Calculated properties

We ran LDA on InGa₂Al₅N₈ (space group P4̄2m) (remark: doubtful: it includes the strain energy of another functional's geometry) and found that its ΔEf is -1.29 eV atom⁻¹.
We ran r2SCAN on LaPdInO₄ (space group I4mm) (remark: doubtful: it includes the strain energy of another functional's geometry) and found that its ΔEf is -1.98 eV atom⁻¹.
When CaNi₄O₈ (space group R3̄m) is calculated with PBEsol, the ΔEf is -1.22 eV atom⁻¹.
We ran r2SCAN on Cd2HfZrO6 (space group P4/mmm) and found that its ΔEf is -2.41 eV atom⁻¹.
We ran PBEsol on Sn₂WReS₈ (space group Pmm2) (remark: doubtful: the cells may differ in a second way, such as a distortion that only some of them made, so their differences needn't come from the stated change) and found that its ΔEf is -0.31 eV atom⁻¹.
When SnWO₅ (space group I4mm) is calculated with PBE (remark: doubtful: it includes the strain energy of another functional's geometry), the ΔEf is -1.68 eV atom⁻¹.
We ran PBEsol on In₂AlN₂As (space group Imm2) and found that its ΔEf is -0.28 eV atom⁻¹.
When Pb₈S₂Se₃Te₃ (space group Pmm2) is calculated with PBE, the ΔEf is -0.47 eV atom⁻¹.